{"compound": "InGaZnO₄ in the amorphous phase", "system": "In atom (bonded to 6 O; 3.20 Å from the defect) at interstitial H (charge -1; as H on metal; nearest metals Ga at 1.6 Å, Zn at 2.9 Å, Ga at 3.2 Å, In at 3.2 Å and Ga at 3.3 Å)", "method": "DFT-r2SCAN", "remark": "not checked against measurements; a learned potential made the glass; usually not the lowest form at this charge; without the cell's charged background, about 0.2 eV higher per unit of positive charge; with the core hole its sign may differ", "In 1s XPS binding energy shift (initial-state approximation) referenced to the mean of all In sites in the defect-free film [eV]": 0.07, "initial-state contribution to the In 1s binding energy shift, referenced to the same atom with no defect present [eV]": -0.09}
{"compound": "a-InGaZnO (In:Ga:Zn = 10:1:1)", "system": "In atom (bonded to 5 O; 2.97 Å from the defect) at an O vacancy holding two H (charge 0; as two H on metals; the missing O was bonded to 4 In; nearest metals In at 2.1 Å, In at 2.2 Å, In at 2.3 Å, In at 2.3 Å and In at 3.4 Å)", "method": "DFT-r2SCAN", "remark": "not checked against measurements; a learned potential made the glass; with the core hole its sign may differ", "In 1s XPS binding energy shift (initial-state approximation) referenced to the mean of all In sites in the defect-free film [eV]": 0.23, "initial-state contribution to the In 1s binding energy shift, referenced to the same atom with no defect present [eV]": -0.08}
{"compound": "a-InGaZnO (In:Ga:Zn = 4:1:1)", "system": "In atom (bonded to 6 O; 2.92 Å from the defect) at an O vacancy holding one H (charge -1; as H on metal; the missing O was bonded to 3 In and 1 Zn; nearest metals Ga at 1.7 Å, In at 1.7 Å, In at 2.5 Å, In at 2.9 Å and Zn at 3.2 Å)", "method": "DFT-r2SCAN", "remark": "not checked against measurements; a learned potential made the glass; metals trap two of the electrons, and in HSE06 such forms are almost never as stable as charge +1; without the cell's charged background, about 0.2 eV higher per unit of positive charge; with the core hole its sign may differ", "In 1s XPS binding energy shift (initial-state approximation) referenced to the mean of all In sites in the defect-free film [eV]": -0.02, "initial-state contribution to the In 1s binding energy shift, referenced to the same atom with no defect present [eV]": -0.14}